{"compound": "lattice diffusion of Cl in fcc Ir", "method": "RPBE", "remark": "the same calculation in r2SCAN missed its lab check", "activation energy including any defect formation [eV]": 2.98}
{"compound": "Au migration along the fcc Rh Σ11 (113)[11̄0] symmetric tilt GB", "method": "DFT-PBEsol", "remark": "the same calculation in r2SCAN missed its lab check", "activation energy including any defect formation (along [1-10]) [eV]": 2.71, "activation energy including any defect formation (along [33-2]) [eV]": 3.63, "activation energy in the easiest direction minus the bulk's [eV]": -1.10, "activation energy in the easiest direction minus the bulk's, plus the segregation energy [eV]": -1.42}